Calculated properties

EuGe2-type BaSi2, shear strain of +5.4% between the [0001] and [1-100] directions / DFT-LDA / density of states within about 0.2 eV of the Fermi level 0.375 states/eV per atom / mean Fermi velocity 5.729 10⁵ m/s / energy relative to the unstrained cell 12.02 meV/atom / shear stress 2.952 GPa